Calculated properties

Calculations on In2PAs in No. 198 with DFT (PBEsol) yield a calculated Eg of 0.00 eV.